| compound | space group | system | theory | remark | result |
|---|---|---|---|---|---|
| TaNi | No. 129 | (001) facet, film 17.3 angstroms in thickness | WC | - | calculated band gap 0.00 eV |
| MnFe4Ge3 | No. 229 | - | TM | doubtful: it includes the strain energy of another functional's geometry | formation energy -0.20 eV per atom |
| ordered Si0.5Ge0.5 | No. 91 | (001) facet, H-terminated 9.7 Å slab | DFT (PBEsol) | - | calculated smallest direct gap 1.161 eV |
| La2Pt4Zn3Al | P-4m2 | - | r2SCAN meta-GGA | - | lattice constant a 4.259 Å; lattice constant c 10.61 Å |
| AgAsS | No. 62 | (001) facet, film 11.8 angstroms in thickness | HISS | - | calculated band gap 0.00 eV |
| zinc-blende AlP | - | Mo incorporated on the Al sublattice (Mo_{Al}), site fraction 1/27 | r2SCAN+D3(BJ) | doubtful: the moment doesn't fit the electron count, so bands are partly filled on this k-mesh | net spin moment of the cell 2.75 μB; largest spin moment on one atom 1.702 μB |
| ordered PtS0.25Se1.25Te0.5 | No. 6 | neutral Pt vacancy defect (Vac_{Pt}) (next to 1 S, 3 Se and 2 Te), periodic cell with 24 atoms | rev-vdW-DF2 | - | density of states within about 0.4 eV of the Fermi level 0.384 states/eV per atom |
| CuPtF6 | No. 148 | (10-10) facet, film 7.2 angstroms in thickness | HSE06 hybrid DFT | - | ionization energy 9.53 eV |
| CrCuAl2 | No. 123 | neutral Al-on-Cr antisite (Al_{Cr}), 32-site supercell, all Δμ = 0 relative to the elemental phases | r2SCAN+rVV10 | - | formation energy 0.97 eV |
| HfMoGe | No. 62 | (100) facet, film 10.4 angstroms in thickness | rev-vdW-DF2 | - | work function 3.53 eV |
| inverse trirutile WV2O6 | - | (001) facet, film 4.3 angstroms in thickness | HSE06 hybrid DFT | doubtful | calculated band gap 1.34 eV |
| Ta3Nb4C3N4 | No. 156 | - | LAK | - | density of states within about 0.4 eV of the Fermi level 0.449 states/eV per atom |
| Ag2Cr2SnS6 | No. 12 | - | HSE06 hybrid DFT | - | magnetic moment 0.55 μB per atom |
| InSbSe3 | - | neutral Sb-on-In antisite (Sb_{In}) in a sheet, periodic cell with 35 atoms | r2SCAN+D4 | doubtful | ionization energy 5.45 eV |
| PrRuGe | No. 129 | - | BEEF-vdW | doubtful: it includes the strain energy of another functional's geometry | formation energy -0.66 eV per atom |
| GaAl3AsSb3 | P3m1 | (11-20) surface, 8.5 Å film | HSE06 hybrid DFT | - | electron affinity 3.62 eV |
| RhNi5Cu6 | No. 10 | - | r2SCAN meta-GGA | - | magnetic moment 0.27 μB per atom |
| Cd6MgZnS8 | Pm | - | PBE0 | doubtful: it includes the strain energy of another functional's geometry | energy of mixing from Cd3ZnS4 and Cd3MgS4 in the R3m structure 0.079 meV/atom |
| Cs2IrClBr5 | No. 107 | (100) facet, film 3.7 angstroms in thickness | r2SCAN meta-GGA | - | mean distance to the nearest neighbour 2.711 Å; distance between the film's outermost nuclei 3.538 Å; shortest distance between two atoms 2.377 Å |
| ordered NaBr0.2I0.8 | No. 139 | Te incorporated on the I sublattice (Te_{I}) (site 2 of 2), site fraction 1/12 | HSE06 hybrid DFT | - | lattice constant a 4.527 Å; lattice constant c 32.22 Å; mean distance from the doped site to its 6 nearest neighbours 3.301 Å; change in volume per atom 0.558 % |
| Ga5P3As2 | Cm | (010) surface, 3.9 Å film | HSE06 hybrid DFT | - | ionization energy 5.90 eV |
| ordered Mg0.125Cd0.5Zn0.375O | No. 156 | neutral O self-interstitial (O_{i}), 48-site supercell, all Δμ = 0 relative to the elemental phases | DFT (PBEsol) | - | formation energy 1.00 eV |
| Sr3Mg2Zn7 | No. 12 | (100) facet, film 14.0 angstroms in thickness | HSEsol | - | work function 3.06 eV |
| Ba3Mg4La | No. 123 | (110) facet, film 14.6 angstroms in thickness | optB88-vdW | - | density of states within about 0.2 eV of the Fermi level 1.029 states/eV per atom |